Simulation summary

According to HSE06, a La substitutional on Zr (LaZr) in ordered Hf0.5Zr0.5O2 [Pc] (total magnetization (μB): 1 for q = 0, 0 for q = -1) (remark: the same atoms are lower as another defect; such values missed their lab check) has an effective phonon energy ħΩ in charge state 0, along the 0/-1 configuration coordinate of 32 meV, a relaxation energy in charge state -1, from the equilibrium geometry of charge state 0 of 1.56 eV, a Huang–Rhys factor S for relaxation in charge state -1 from the geometry of charge state 0 of 40, an effective phonon energy ħΩ in charge state -1, along the 0/-1 configuration coordinate of 35 meV and a 0 K emission peak width (FWHM) for capture of a CBM electron by the 0 charge state of 0.65 eV. At the r2SCAN level, an O atom (bonded to 1 Ga and 3 Zn; 2.77 Å from the defect) at interstitial H (charge +1; as a hydroxyl; nearest metals Zn at 2.3 Å, Zn at 2.3 Å, Zn at 2.4 Å, Zn at 2.6 Å and Zn at 2.9 Å) in amorphous Ga-Zn mixed oxide with a molar Ga-to-Zn ratio of 1:5 (remark: such values missed their lab check; a learned potential made the glass) shows a ¹⁷O quadrupolar coupling constant C_Q of -3.19 MHz and an electric-field-gradient (EFG) asymmetry η of 0.23. According to optB88-vdW//rev-vdW-DF2, the reaction N2H4* → 2 NH2* on Rh(211) precovered with 1.7 hfac per nm² (1.78 nm² cell, hfac: hexafluoroacetylacetonate) (remark: the same calculation in rev-vdW-DF2 missed its lab check on clean surfaces' barriers; the layer rearranges into a higher form than its reference, and a lower one may exist; the layer has a lower arrangement that the search missed; the search may have missed a lower arrangement of the layer) has a barrier height from the adsorbed reactant to the transition state of 0.51 eV. According to r2SCAN+rVV10, polar orthorhombic (Pca21) Hf0.5Zr0.5O2 with Mg on 3.12% of the cation sites and Ta on 6.25% of the cation sites (stress-free, one quasi-random Zr15Hf14Ta2MgO64 cell) (remark: not checked against measurements) has a calculated energy gap (counting any defect levels) of 4.16 eV. At the r2SCAN on HSE06 geometries level, a native Si interstitial (Si_i) in beta-silicon carbide (3C polytype, charge +3, spin 1/2, about C3v symmetry, nucleus: C with 5 Si at 1.82 to 2.02 Å, 1.82 Å from the atom with the most spin) (remark: the cell is far too small for this state) shows an integrated spin magnetization in the atom's Voronoi volume of 0.011 electrons. At the LAK on r2SCAN geometries level, an O atom (bonded to 2 In, 1 Ga and 1 Zn at 1.83 to 2.23 Å) in amorphous phase of In-Ga-Zn-O with 3:2:1 cation stoichiometry (quenched structure 7, no defects) (remark: such values missed their lab check; a learned potential made the glass; the sign means little, as η is near 1) shows a ¹⁷O quadrupolar coupling constant C_Q of 2.19 MHz. At the RPBE level, tin solute at the Σ7 CSL symmetric tilt boundary (321)[-111] in fcc iridium (one solute per 0.83 nm² of boundary area) (remark: the same calculation in r2SCAN missed its lab check) shows a segregation energy at the preferred site with respect to the substitutional position in bulk Ir (negative = exothermic) of -0.80 eV. According to HSE06 + transition-state theory with r2SCAN prefactors, interstitial O in amorphous In-Ga oxide (In:Ga = 1:5) (mean over sites) (remark: a learned potential made the glass; not checked against measurements; a lower hop is often missed) has a log₁₀(k/s⁻¹) for the lowest-barrier hop of the excess oxide ion, q = -2, 100 °C of 1.4, a log₁₀(k/s⁻¹) for the lowest-barrier hop of the excess oxide ion, q = -2, 250 °C of 4.8 and a log₁₀(k/s⁻¹) for the lowest-barrier hop of the excess oxide ion, q = -2, 400 °C of 6.7. At the r2SCAN+rVV10 level, monolayer AgSbP2Se6 in the CuInP2S6 structure (PE phase, fixed FE cell) (remark: not checked against measurements; it has no polar well) shows a relative energy (polar phase taken as zero) of 0.0 meV per 10-atom cell. According to r2SCAN+rVV10, the reaction Ta-O + H2S → Ta-SH + H-O of one molecule with one Ta-O bond in amorphous-phase Ta2O5 (precursor state, intact molecule beside a representative 2.02 Å bond in a 167° Ta–O–Ta bridge, target Ta bound to 6 O, departing O to 2 Ta) (remark: a learned potential made the glass; other bonds change too) has a d(Ta–O) between the attacked and leaving atoms of 2.01 Å, a Ta(attacked)–S(molecule) distance of 3.55 Å, a separation of the migrating hydrogen from the molecule-derived sulfur of 1.34 Å and a distance d(O–H) between the leaving and transferred atoms of 3.14 Å. According to r2SCAN+rVV10, the reaction BCl3(g) → BCl2* + Cl* (dissociative adsorption; BCl2 goes to the Ge atom and Cl to the Sn atom) at the two atoms of one dimer (bare Ge and bare Sn) on otherwise H-saturated Ge(001)(2×1) (periodic surface cell, 2.56 nm²) has a ZPE(adsorbed state before reaction) − ZPE(separated reactants) of 0.01 eV and a zero-point energy correction to the reaction energy from the separated reactants to the product of 0.01 eV. According to HSE06 on r2SCAN geometries, a Ga atom (bonded to 5 O; 3.83 Å from the defect) at an O vacancy (charge +2; the missing O was bonded to 1 In, 2 Ga and 1 Zn; nearest metals Ga at 1.9 Å, Zn at 2.2 Å, In at 2.3 Å, Ga at 2.4 Å and Ga at 3.5 Å) in amorphous phase of In-Ga-Zn-O with 1:4:1 cation stoichiometry (remark: such values missed their lab check; a learned potential made the glass; includes a lasting rearrangement of the glass) has a NQCC C_Q for Ga-71 of 20.5 MHz. At the HSE06 on r2SCAN geometries level, an O atom (bonded to 1 In and 3 Zn; 3.88 Å from the defect) at an O vacancy holding two H (charge +2; as one H on metal and a hydroxyl; the missing O was bonded to 4 Zn; nearest metals Zn at 1.9 Å, Zn at 1.9 Å, Zn at 2.0 Å, Zn at 2.0 Å and Ga at 3.6 Å) in amorphous phase of In-Ga-Zn-O with 5:1:6 cation stoichiometry (remark: such values missed their lab check; a learned potential made the glass) shows a ¹⁷O quadrupolar coupling constant C_Q of -2.93 MHz. According to HSE06, an As–Be defect pair (AsC–BeC) in cubic diamond (carbon) (global-minimum configuration found for each charge state) has a formation energy relative to the unstrained crystal at -1.5% hydrostatic volume strain, defect charge 0 of 563 meV, a formation energy relative to the unstrained crystal at +1.5% hydrostatic volume strain, defect charge 0 of -554 meV, a change in defect formation energy at -2% biaxial strain in the (001) plane, most favorable orientation, charge state 0 of 1297 meV, a change in defect formation energy at +2% biaxial strain in the (001) plane, most favorable orientation, charge state 0 of -1322 meV, a ΔE_form (-1% strain, uniaxial stress ∥ [110], q = 0, most stable orientation) of 244 meV and a ΔE_form (+1% strain, uniaxial stress ∥ [110], q = 0, most stable orientation) of -396 meV. At the HSE06 level, Pd at an interstitial site (Pd_i) in tetragonal hafnium silicate [I41/amd] (remark: a lower state may be missing; less sure for a partly filled d or f shell; the host's gap may be too narrow; this method missed its lab check) shows a (+/0) CTL above the VBM of 3.55 eV, a (+/0) CTL below the CBM of 3.69 eV, a (0/2-) CTL above the VBM of 5.68 eV and a (0/2-) CTL below the CBM of 1.56 eV. At the PBEsol level, a single Sb_ad on Mo(110) + 0.5 ML O (2×1 adlayer in 3-fold hollows) (with any surface reaction taken into account) (remark: the same calculation in r2SCAN+rVV10 missed its lab check; it reacts with the surface, and a lower structure may well be missing) shows an adatom adsorption energy vs. free atom, sign chosen so that positive means bound of 3.60 eV. At the HSE06 level, Ga_As near the Al2O3/In0.5Ga0.5As(110) interface (IF 2, lower (110) In0.5Ga0.5As face against Al2O3, depth 9.1 Å in In0.5Ga0.5As, NN: 2 Ga, 2 In) (remark: one site in one model; one charge is only metastable; this method missed its lab check) shows a trap energy ET − EV for the +2/+1 transition, with respect to the In0.5Ga0.5As valence band of -0.23 eV, a trap level (+2/+1) below EC of In0.5Ga0.5As of 0.75 eV, an ε(+2/+1) − E_VBM, a-Al2O3 of 3.14 eV, a thermodynamic transition level (+2/+1), energy below the conduction band minimum of amorphous Al2O3 of 2.29 eV, a trap energy ET − EV for the +1/0 transition, with respect to the In0.5Ga0.5As valence band of -0.08 eV and a trap level (+1/0) below EC of In0.5Ga0.5As of 0.60 eV. According to HSE06, a B–Be defect pair (B_Ga–Be_i) in gallium nitride (charge +1, spin 1/2, about Cs symmetry, nucleus: Ga with 4 N at 1.94 to 2.04 Å, 3.29 Å from the atom with the most spin) (remark: this charge is never the stable one; the isotropic part lacks core polarization) has an A_iso(⁶⁹Ga) of 311 MHz and a dipolar hyperfine coupling T(⁶⁹Ga) (A∥ = A_iso + 2T) of 10.7 MHz. At the r2SCAN molecular dynamics level, the O knock-on in IGZO (layered, Ga/Zn-ordered structure, axes b < a < c, bonded to 3 In and 1 Zn, 182-atom cell at 0 K, kicked about 3° off [010], 43° from pointing at a bonded neighbour, on a line that passes 0.2 Å from the O atom 3.3 Å ahead, one trajectory after a recoil of 14.3 eV) shows a distance between the initial and final positions of the primary knock-on atom (PKA) of 3.7 Å. According to rev-vdW-DF2, Cu(cyclo[CCH2CH2CHCHCH2CH2CH]) adsorbed on Al/Cu-terminated θ-CuAl2(101) has a shortest Cu–Al bond length between adsorbate and surface of 2.52 Å, a shortest Cu-Cu bond length at the adsorbate/surface interface of 2.57 Å, a shortest C–Al bond length between adsorbate and surface of 2.02 Å, a maximum Cu–C bond distance in the adsorbate of 2.29 Å and a length of the longest C-C bond within the adsorbed species of 1.55 Å. According to DD-PBE0 on HSE06 geometries, Cd on Ge's site in diamond-cubic Ge [Fd-3m] (at the measured lattice, charge -1, spin 1/2, about Cs symmetry, nucleus: Ge with 4 Ge at 2.44 to 2.45 Å, 3.92 Å from the atom with the most spin) (remark: probably depends on the cell's size; sensitive to the k-mesh; the isotropic part lacks core polarization) has a ⁷³Ge Fermi contact hyperfine interaction of -3.01 MHz and a ⁷³Ge dipolar hyperfine constant T (A∥ = a_iso + 2T) of -1.42 MHz. According to HSE06, Ti on Mg's site next to a vacancy of O in MgO [Fm-3m] (charge 0, spin 1, about C4v symmetry, nucleus: Mg with 6 O at 2.09 to 2.11 Å, 3.07 Å from the atom with the most spin, mean of 4 alike) has an e²qQ/h for ²⁵Mg of -0.37 MHz and an integrated spin magnetization in the atom's Voronoi volume of 0.003 electrons. At the r2SCAN level, an O atom (bonded to 2 In and 1 Zn; to 2 In and 2 Zn without the defect; 3.03 Å from the defect) at an O vacancy (charge 0; the missing O was bonded to 3 In and 1 Zn; nearest metals In at 1.2 Å, In at 2.2 Å, In at 2.4 Å, Zn at 2.6 Å and In at 3.6 Å) in amorphous In-Zn mixed oxide with a molar In-to-Zn ratio of 2:1 (remark: such values missed their lab check; a learned potential made the glass; it may ionize in a larger cell) shows a ¹⁷O quadrupolar coupling constant C_Q of 5.00 MHz and an electric-field-gradient (EFG) asymmetry η of 0.86. According to HSE06 ΔSCF on r2SCAN+rVV10 geometries, an O atom (bonded to C; accepting an H bond from O) of intact adsorbed RuCpEt(CO)2 on hydroxylated (-111) face of monoclinic-phase ZrO2 bearing 4.5 bridging OH groups per square nanometer (at a coverage of 0.75/nm²) (remark: its lab check passed, but had no case like this) has an O 1s core-level binding energy (CLBE, from the surface's pre-adsorption vacuum level, aligned to one measured peak) of 538.55 eV and an EB(O 1s) − EB(substrate O 1s) of 3.92 eV. At the PBEsol level, the band of the Al-O stretch of O bonded to two Al and Hf (mixed with the bend of CH bonded to two C; one mode per cell) at the reacting site after the step O-H* + Hf(MeCp)2Me(OMe) → O-Hf(MeCp)2(OMe)* + CH4 on OH-terminated α-Al2O3(0001) with 15.3 bridging OH nm⁻² (supercell cross-section 1.4 nm²) (remark: not checked against measurements; the product may have lower forms) shows an IR intensity per cell with the field normal to the surface of 16 km/mol. According to r2SCAN+rVV10 on rev-vdW-DF2 geometries, an ordered monolayer of the carboxylic acid C19H38O2 (R-COOH → RCOO* + H*, R = octadecyl, H* on a surface anion) on unpassivated (010) face of β-Ga2O3 (remark: this kind of calculation missed its lab check) has a grafting density giving the lowest per-molecule energy (of 1.46, 2.91 and 4.37) of 1.46 molecules/nm². According to PBEsol on r2SCAN geometries, Os on Mo's site in MoP [P-6m2] (rich limits set by the pure elements or spontaneous vacancies, ignoring other compounds) (remark: not checked against measurements) has an Os impurity formation energy in the Mo-rich limit, referenced to bulk Os of 1.58 eV and an Os impurity formation energy in the P-rich limit, referenced to bulk Os of 0.05 eV. At the r2SCAN-D4//ωB97X-D3(BJ) level, gaseous CoCl3 (name: cobalt trichloride) (remark: not checked against measurements; this method's vertical and adiabatic electronic energies are in an impossible order, so at least one is poor) shows an ionization energy without geometry relaxation of 10.67 eV. At the r2SCAN level, Zn substituted at the Ta position in non-crystalline Ni50Ta50 (average over sites) (remark: not checked against measurements; a learned potential made the glass; only 2 sites gave a value) shows a formation energy of the substitutional atom, bulk Zn and Ta references of -0.13 eV. At the harmonic transition-state theory on optB88-vdW//rev-vdW-DF2 level, the reaction NiCl2* + H* → NiCl* + HCl* on Ni/Si-terminated NiSi(010) (axes b < a < c) (remark: the same calculation in rev-vdW-DF2 missed its lab check on barriers; the surface itself rearranges) shows a log₁₀(k1/s⁻¹), forward step, per site with θ = 1 for each adsorbed reactant, T = 200 °C of 0.4, a log₁₀(k1/s⁻¹), forward step, per site with θ = 1 for each adsorbed reactant, T = 300 °C of 2.7, a log₁₀(k1/s⁻¹), forward step, per site with θ = 1 for each adsorbed reactant, T = 400 °C of 4.3 and a log₁₀(k_−1/s⁻¹), reverse step, per site with θ = 1 for each reacting adsorbate, T = 300 °C of 10.0. At the r2SCAN level, a Ga atom (bonded to 5 O; 3.91 Å from the defect) at an O vacancy with one H 3.9 Å away (charge +1; as H on metal; the missing O was bonded to 3 Ga; the metals nearest to the vacant site are Ga at 1.8 Å, Ga at 2.1 Å, Ga at 2.4 Å, Ga at 2.9 Å and Ga at 3.2 Å) in amorphous Ga-Zn mixed oxide with a molar Ga-to-Zn ratio of 5:1 (remark: such values missed their lab check; a learned potential made the glass; the sign means little, as η is near 1) shows a NQCC C_Q for Ga-71 of -19.5 MHz and an electric-field-gradient (EFG) asymmetry η of 0.93. At the DD-PBE0 on HSE06 geometries level, Li on Al's site in wurtzite AlN [P63mc] (charge +1, spin 3/2, about C3v symmetry, nucleus: Al with 4 N at 1.87 to 1.92 Å, 1.92 Å from the atom with the most spin, mean of 3 alike) (remark: the isotropic part lacks core polarization) shows an isotropic hyperfine parameter a for ²⁷Al of -8.02 MHz and an axial part b of the aluminum-27 hyperfine interaction (A∥ = A_iso + 2b) of 0.65 MHz.